Crystal & Case & Theory & Remark & Result \\
\hline
decomposition of adsorbed Al(acac) to adsorbed Al and adsorbed acac on the (111) surface of iridium & acac: acetylacetonate & harmonic transition-state theory on rev-vdW-DF2 & this method missed its lab check on barriers; DFT didn't follow the whole path & log10 of the rate constant of the forward reaction in s⁻¹ at 200 °C -9.3; log10 of the rate constant of the forward reaction in s⁻¹ at 300 °C -5.7; log10 of the rate constant of the forward reaction in s⁻¹ at 400 °C -3.2; common logarithm of the rate constant of the back reaction in s⁻¹ per site, at 300 °C and unit coverages 8.7 \\
the reaction Mo(CH2CHCH2)Cp(CO)2* → Mo(CH2CHCH2)(CO)2* + (Cp)* on Mo(110) precovered with 11.4 H per nm² & 1.75 nm² cell & harmonic transition-state theory on optB88-vdW//rev-vdW-DF2 & the same calculation in rev-vdW-DF2 missed its lab check on clean surfaces' barriers; an adsorbed state may be short-lived; a lower path may have been missed; only an estimate, as no saddle converged; may be too fast, as any rise to the separated fragments isn't counted; DFT didn't follow the whole path & log10 of the rate constant of the forward reaction in s⁻¹ at 200 °C -22.5; log10 of the rate constant of the forward reaction in s⁻¹ at 300 °C -16.1; log10 of the rate constant of the forward reaction in s⁻¹ at 400 °C -11.6 \\